Task: estimate the PBE result for TaNbO5 (P2/m) (+2.25% biaxial strain in the (001) plane).
Answer: effective mass of electrons 1.26 mₑ